{"compound": "Y2Pd5Si2 (113) surface", "space_group": "P4/mmm", "method": "r2SCAN", "work function [eV]": 4.02}